DFT results

formula & space group & theory & saturation magnetisation μ_0M_s [T] & spin polarisation at the Fermi level [%] \\
\hline
Mg2Ir3Sn & R-3m & r²SCAN & 0.086 & -15 \\